First-principles data

formula	symmetry	functional	remark	result
ThTlCsCl6	P-31c, trigonal	r²SCAN+rVV10 shifted to the HSE06 gap	-	RI (long-wavelength limit) 1.75; ε_inf 3.06; index of refraction n for 589 nm light 1.78; double refraction at long wavelengths 0.049; birefringence at a wavelength of 589 nm 0.054; Abbe number V_d 31
Ta2Eu2O7Cl2	C2/m, monoclinic	r²SCAN	-	electron density-of-states effective mass 12 m_0; CB effective density of states at room temperature 1e+21 per cm³; energy offset of the next same-spin conduction band 0.01 eV; spin splitting between the conduction band edges 3.05 eV; m_h* 4.2 m_0; valence-band density-of-states effective mass 5.6 m_0
chalcopyrite SnMgAs2	-	r²SCAN+rVV10	-	V_zz at the As nucleus -21.0 ×10²¹ V/m²; (V_xx − V_yy)/V_zz at the As site 0.68; As quadrupolar coupling constant C_Q (absolute value) 158 MHz; highest nuclear quadrupole resonance frequency of arsenic 84.8 MHz
Ta2Zr3Ge3	P6_3/mcm, hexagonal	r²SCAN	-	V_zz at the Zr nucleus -4.95 ×10²¹ V/m²; (V_xx − V_yy)/V_zz at the Zr site 0.25; Zr quadrupolar coupling constant C_Q (absolute value) 21.1 MHz; highest nuclear quadrupole resonance frequency of zirconium 6.24 MHz; V_zz at the Ta nucleus -16.6 ×10²¹ V/m²; (V_xx − V_yy)/V_zz at the Ta site 0.00
NH4NiWSe4	P1, triclinic	r²SCAN+rVV10 shifted to the HSE06 gap	-	calculated absorption onset relative to the band gap 0.08 eV; energy at which direct absorption first reaches 10 per micrometre 1.75 eV; ideal solar cell efficiency η (thickness L = 0.5 μm, direct absorption) 26.6 %
Y3PtAgAuIn3	P-6	r²SCAN	-	formation energy -0.86 eV atom⁻¹
Ir2Y3La2	C2/m, monoclinic	r²SCAN	metallic, and in good metals electrons carry most of the heat	Pugh's ductility index (B/G) 1.93; longitudinal wave speed c_L 3.15 km/s; transverse acoustic velocity 1.74 km/s; v_m 1.94 km/s; θ_Debye 189 K; minimum phonon thermal conductivity 0.40 W/m·K
RuZrSc	Cmcm, orthorhombic	r²SCAN	-	volume 19.1 A^3/atom
NiMoZrHf	F-43m, cubic	r²SCAN	-	average Bader volume of Hf 14.8 Å3; average Bader volume of Zr 14.2 Å3; average Bader volume of Mo 22.1 Å3; average Bader volume of Ni 17.3 Å3
SnPd2IrSc4	R-3m, rhombohedral	r²SCAN	-	real part of the dielectric function at 633 nm -2.0; imaginary part of the dielectric function at 633 nm 11
SmPr2N3	P-3m1, trigonal	r²SCAN	4f levels left out	calculated direct band gap 0.21 eV
InFe2I8	Cm, monoclinic	HSE	-	calculated energy gap 1.42 eV